Bi2Sb2STe5 (P2/m), two-dimensional crystal, 1 layer
functional: GW (G₀W₀@r2SCAN)
calculated band-gap energy: 1.27 eV